Q: What does r²SCAN give for K2Ag (P6/mmm, #191)?
A: The n(K 3p) per atom summed over filled states is 6.0, the barycentre of the filled part of the K 3p band referenced to the Fermi energy is -16.48 eV, the n(Ag 4d) per atom summed over filled states is 10 and the barycentre of the filled part of the Ag 4d band referenced to the Fermi energy is -4.40 eV.

Q: What does r2SCAN+rVV10 give for Rb2CuTaSe4 (Fddd)?
A: The n(Rb 4p) per atom summed over filled states is 6.0, the centre of gravity of the occupied Rb 4p states with respect to the top of the valence band is -10.77 eV, the n(Cu 3d) per atom summed over filled states is 9.7, the centre of gravity of the occupied Cu 3d states with respect to the top of the valence band is -1.78 eV, the n(Ta 5d) per atom summed over filled states is 3.8 and the n(Se 4p) per atom summed over filled states is 4.7.